{"compound": "MoFe₂Ru₃", "space_group": "R3̄m", "method": "r²SCAN", "atomic volume [Å³ per atom]": 13.5}
{"compound": "Cu3WSe5", "space_group": "P312", "method": "r2SCAN+rVV10", "crystallographic density Dx [g/cm^3]": 6.90, "E_hull (compound itself excluded from the hull) [meV/atom]": 37, "E_coh [eV per atom]": 4.10, "DOS at the Fermi level [per eV per atom]": 0.34}
{"compound": "CuCr₃TeS₄", "space_group": "Pna2₁", "method": "r²SCAN", "atomic volume [Å³ per atom]": 18.3}
{"compound": "MgMn₂Te₃", "space_group": "P4/nmm", "method": "Slack's formula on r2SCAN+rVV10's elastic constants", "lattice thermal conductivity at room temperature from the Slack model [W/(m·K)]": 1.1}